Simulation summary

Task: estimate the r2SCAN result for Ba$_{3}$SrTa$_{2}$O$_{9}$ in P6$_{3}$/mmc.
Answer: calculated density 6.70 g cm⁻³, E$_{hull}$ (compound itself excluded from the hull) 15 meV/atom and energy of cohesion 6.55 eV/atom

Task: estimate the r2SCAN result for Hf$_{4}$Nb$_{2}$N$_{5}$ in R-3m.
Answer: calculated density 12.00 g cm⁻³, energy of cohesion 7.27 eV/atom and Fermi-level density of states 0.36 per eV per atom

Experimentally, YNbO4 (I41/a) has a density of 5.7 g/cm³ (fergusonite, tetragonal, natural mineral).
Task: estimate the r2SCAN result for tetragonal yttrium orthoniobate in I4$_{1}$/a.
Answer: calculated density 5.50 g cm⁻³, E$_{hull}$ (compound itself excluded from the hull) -110 meV/atom and energy of cohesion 7.11 eV/atom

Q: What does PBE give for La$_{3}$ScAs$_{5}$ in P6$_{3}$/mcm?
A: The calculated density is 6.42 g cm⁻³, the energy of cohesion is 4.82 eV/atom and the Fermi-level density of states is 0.29 per eV per atom.

Q: What does r2SCAN give for Rh$_{7}$B$_{2}$ in C2/m?
A: The calculated density is 11.21 g cm⁻³, the E$_{hull}$ (compound itself excluded from the hull) is 39 meV/atom, the energy of cohesion is 5.77 eV/atom and the Fermi-level density of states is 1.15 per eV per atom.

Task: estimate the r2SCAN result for MoAlB4 in Immm.
Answer: calculated density 5.38 g cm⁻³, energy of cohesion 5.88 eV/atom and Fermi-level density of states 0.273 per eV per atom

Task: estimate the r2SCAN result for CuSi$_{2}$P$_{3}$ in P3$_{1}$.
Answer: calculated density 3.30 g cm⁻³, E$_{hull}$ (compound itself excluded from the hull) 7 meV/atom and energy of cohesion 4.17 eV/atom

Q: What does PBE give for Eu5Ge3 in I4/mcm?
A: The calculated density is 7.01 g cm⁻³, the E$_{hull}$ (compound itself excluded from the hull) is -16 meV/atom, the energy of cohesion is 3.27 eV/atom and the Fermi-level density of states is 1.05 per eV per atom.

Task: estimate the r2SCAN result for CsRbTe in Pnma.
Answer: calculated density 3.78 g cm⁻³, E$_{hull}$ (compound itself excluded from the hull) 33 meV/atom and energy of cohesion 2.42 eV/atom

Q: What does PBE give for KMg$_{4}$Bi$_{3}$ in Cmcm?
A: The calculated density is 4.85 g cm⁻³, the E$_{hull}$ (compound itself excluded from the hull) is -19 meV/atom and the energy of cohesion is 2.15 eV/atom.

Q: What does r2SCAN+rVV10 give for BaAl$_{2}$Te$_{4}$ in Cccm?
A: The calculated density is 4.72 g cm⁻³, the E$_{hull}$ (compound itself excluded from the hull) is -68 meV/atom and the energy of cohesion is 3.88 eV/atom.

As measured, PbSe (Fm-3m) has a density of 8.1 g/cm³ (clausthalite, cubic, single crystal) and a cohesive energy of 523 kJ/mol, or 2.71 eV per atom (heats of formation).
Q: What does PBE give for rock-salt lead monoselenide in Fm-3m?
A: The calculated density is 7.91 g cm⁻³, the E$_{hull}$ (compound itself excluded from the hull) is -321 meV/atom and the energy of cohesion is 3.35 eV/atom.